Computed values

When interstitial B in MgZnSe2 (space group P-4m2) (an ordered alloy) is calculated with r2SCAN+rVV10, the Q_Bader(B), q = +3 is 0.75 e, the Q_Bader(B), q = +1 is 0.49 e, the Q_Bader(B), q = 0 is 0.22 e and the Q_Bader(B), q = -1 is 0.07 e. When a B_{Al} center in Ga7AlAs8 (space group F-43m, #216) (alloy with an ordered atomic arrangement) is calculated with r²SCAN, the Q_Bader(B), q = 0 is 0.25 e.